DFT results

At the r²SCAN+rVV10 level, the (100) surface of Ba3CoO5 in P4/ncc shows a specific surface energy of 0.90 J/m². According to r²SCAN, the (010) face of Ba$_3$Y$_2$MoO$_9$ in Immm has a specific surface energy of 0.95 J/m². At the r²SCAN level, the (10-11) face of ZnAl$_2$ in P-3m1 shows a specific surface energy of 0.86 J/m². According to r²SCAN, the (103) face of Co$_2$Rh in I4/mmm has a specific surface energy of 2.28 J/m².